DFT results

## amorphous InGaZnO4 of low density (5.53 g/cm³), In atom (neighbours O at 2.03, 2.07, 2.17, 2.18 and 2.23 Å; nearest metal Ga at 2.94 Å; 2.26 Å from the defect) at an O vacancy (charge +1; the missing O was bonded to 3 In and 1 Ga; nearest metals Ga at 1.8 Å, In at 2.3 Å, In at 2.5 Å, In at 2.7 Å and Ga at 3.3 Å)
LAK on r2SCAN geometries results
remark: not checked against measurements; a learned potential made the glass; the isotropic part lacks core polarization; this form is never the stable one in HSE06
¹¹⁵In hyperfine tensor average (Axx + Ayy + Azz)/3: -44.5 MHz
principal hyperfine parameter Aii of ¹¹⁵In (smallest in magnitude): -29.1 MHz
¹¹⁵In hyperfine coupling tensor principal component (intermediate in magnitude): -51.0 MHz
principal value of A(¹¹⁵In) with the largest magnitude: -53.3 MHz

## α-quartz SiO2(0001) with 9.7 geminal silanols per nm², intact adsorbed AlMe3, coverage 0.70 per nm²
r2SCAN on r2SCAN+rVV10 geometries results
adsorption-induced vacuum level shift ΔE_vac (relative to the surface without adsorbate): 0.32 eV